## CeMn2Ge2 (I4/mmm)
r2SCAN results
max. atomic-sphere spin moment ms: 3.65 μB